Simulation summary

| formula | case | theory | remark | ground-state partial charge on Mo from Bader analysis [e] | QTAIM charge of Mo in the presence of the core hole, including the hole's charge [e] |
|---|---|---|---|---|---|
| Mo(110)-(2×1)-O (θ = 1/2, 3-fold hollow sites) | surface Mo atom (bonded to H, O and 10 Mo; 1.2 Å below the adsorbate-free surface's top heavy atom) beside reacted B2H6 (split into B2H5 (on Mo and O) and H (on Mo)), surface coverage 0.89 nm⁻² | r2SCAN on r2SCAN+rVV10 geometries | other products may be lower | 0.36 | -0.09 |